Simulation summary

Q: What does r2SCAN give for Cs3LiPb5 (I4mm)?
A: The formation energy is -0.30 eV/atom.

Task: estimate the PBE result for cubic Ba₂ZrSnO₆ (Fm3̄m).
Answer: formation energy -2.75 eV/atom

Task: estimate the PBE result for hexagonal Li₂Sc (P6/mmm).
Answer: formation energy 0.21 eV/atom

Task: estimate the HSE06+D3 result for LiSnF3 (R3m).
Answer: formation energy -2.61 eV/atom

Q: What does HSE06 give for cubic LiCuS (P4̄3m)?
A: The formation energy is -0.87 eV/atom.

Task: estimate the r2SCAN result for triclinic Y₂Th₅O₁₃ (P1).
Answer: formation energy -4.04 eV/atom

Task: estimate the r2SCAN+U result for Ca2OsVO6 (P21/c).
Answer: formation energy -2.54 eV/atom

Task: estimate the PBE result for ScCrFeB6 (Imm2).
Answer: formation energy -0.52 eV/atom

Q: What does HSE06+D3 give for rhombohedral TiGeBr₆ (R3̄)?
A: The formation energy is -0.94 eV/atom.

Q: What does HSE06 give for orthorhombic Li₆Mg₃Si₂ (Pmm2)?
A: The formation energy is -0.16 eV/atom.

Q: What does r2SCAN+U give for monoclinic Ca₂Fe₂O₅ (C2)?
A: The formation energy is -2.34 eV/atom.
Measurements on Ca2Fe2O5 (Pnma) find a formation enthalpy of -2130.1 kJ/mol (298 K).

Q: What does r2SCAN+U give for rhombohedral MgNiTc₂O₆ (R3)?
A: The formation energy is -1.90 eV/atom.